DFT results

DD-RSH-CAM gives a Sb atom occupying a Mg lattice site (Sb_Mg) in cubic ordered Mg0.125Zn0.875Se (F-43m, cubic) (chemically ordered alloy) an emission width at 300 K (electron capture at charge +2) of 0.37 eV.
DD-RSH-CAM gives Mn on Si's site in ZrSiO4 (I41/amd) (remark: this method missed its lab check on levels) an emission width at 300 K (hole capture at charge -2) of 0.89 eV.
hybrid DFT (HSE06) predicts that a Bi atom occupying a Mg lattice site (Bi_Mg) in tetragonal ordered Mg0.5Zn0.5Se (P-4m2, tetragonal) (chemically ordered alloy) (remark: a lower state may be missing) has an emission width at 300 K (hole capture at charge 0) of 0.49 eV.
hybrid DFT (HSE06) predicts that a Nb atom occupying an In lattice site (Nb_In) in cubic ordered In0.25Al0.75As (P-43m, cubic) (chemically ordered alloy) has an emission width at 300 K (electron capture at charge +1) of 0.22 eV.
hybrid DFT (HSE06) gives interstitial Mn in InAl7N8 (Cm) (an ordered alloy) (remark: a lower state may be missing; this method missed its lab check on levels) an emission width at 300 K (electron capture at charge +3) of 0.66 eV.
DD-RSH-CAM predicts that a W atom occupying an Al lattice site (W_Al) in tetragonal ordered AlSb0.5As0.5 (P-4m2, tetragonal) (chemically ordered alloy) has an emission width at 300 K (hole capture at charge 0) of 0.27 eV.
hybrid DFT (HSE06) gives a Pb atom occupying a Be lattice site (Pb_Be) in wurtzite beryllium monoxide (P63mc, hexagonal) an emission width at 300 K (electron capture at charge +1) of 0.83 eV.
DD-RSH-CAM gives a P atom occupying a Ga lattice site (P_Ga) in luzonite Ga0.75Al0.25As (P-43m, cubic) (chemically ordered alloy) an emission width at 300 K (hole capture at charge 0) of 0.22 eV.
DD-RSH-CAM gives a Mn atom occupying a Te lattice site (Mn_Te) in α-tellurium(IV) oxide (remark: this method missed its lab check on levels) an emission width at 300 K (electron capture at charge -1) of 0.88 eV.
hybrid DFT (HSE06) gives a Cd atom occupying an Al lattice site (Cd_Al) in cubic ordered In0.25Al0.75P (P-43m, cubic) (chemically ordered alloy) (remark: a charge may not be stable; not checked against measurements) an emission width at 300 K (electron capture at charge 0) of 0.23 eV.
DD-RSH-CAM gives Ir on Ge's site in rutile GeO2 (P42/mnm) an emission width at 300 K (electron capture at charge +1) of 0.67 eV.
DD-RSH-CAM predicts that interstitial B in InAlP2 (P-4m2) (remark: a lower state may be missing; a charge may not be stable; this method missed its lab check on levels) has an emission width at 300 K (hole capture at charge 0) of 0.33 eV.
hybrid DFT (HSE06) gives a Br atom occupying a Sb lattice site (Br_Sb) in zinc-blende gallium(III) antimonide (F-43m, cubic) (remark: an unsure finite-size correction) an emission width at 300 K (hole capture at charge +1) of 0.21 eV.
hybrid DFT (HSE06) predicts that a Pt atom occupying a Si lattice site (Pt_Si) in hafnon (hafnium(IV) silicate) has an emission width at 300 K (electron capture at charge 0) of 0.85 eV.
hybrid DFT (HSE06) predicts that a Rh atom occupying an As lattice site (Rh_As) in monoclinic arsenic(III) selenide (P21/c, monoclinic) (Wyckoff position 4e, coordinated by 3 Se at 2.42 Å on average) has an emission width at 300 K (hole capture at charge -1) of 0.31 eV.
hybrid DFT (HSE06) gives Pd on Zn's site in zinc-blende ZnS (F-43m) an emission width at 300 K (electron capture at charge 0) of 0.32 eV.